Calculated properties

Compound & System & Method & Remark & net growth per cycle of platinum at a deposition temperature of 400 °C [atoms/nm²] \\
\hline
thermal ALD of PtSi on Si-terminated PtSi(011) (axes b < a < c) from Pt(PF3)4, then SiHCl3, then H2 & doses: 10 Pa for 2 s then 100 Pa for 10 s then 100 Pa for 10 s, with 5 s purges & a mean-field microkinetic model on optB88-vdW//rev-vdW-DF2 (worse than guessing on published processes) & this model missed its lab check; growth from the precursor alone may be false; saturation is unsure, as dense layers rebuild the surface; self-limited growth, off the film's composition; not yet steady; growth that counts as self-limited may still rise with the dose & 25 \\